Computed values

When an In(Sn) center in ordered inverse spinel dizinc stannate [P4_122] is calculated with DD-RSH-CAM (remark: a charge may not be stable; the carriers may be the host's own; the host's gap may be too wide; this method missed its lab check), the (1+/0) defect level above the top of the valence band is 1.72 eV and the (1+/0) defect level below the bottom of the conduction band is 3.06 eV.
We ran r²SCAN on a N(O)-Zr(La) pair in hexagonal lanthanum sesquioxide (charge +3, at a 4-fold site of O, C1 symmetry, local vibrational mode: the only one found about its light atoms, mainly a stretch of O-N) (remark: its lab check passed, but had no case like this) and found that its ω_harm is 1076 cm^-1, its ν̃_harm (¹⁴N → ¹⁵N at the defect's N) is 1056 cm^-1 and its harmonic wavenumber after ¹⁶O → ¹⁸O isotopic substitution of one oxygen atom 1.37 Å from the defect's nitrogen is 1048 cm^-1.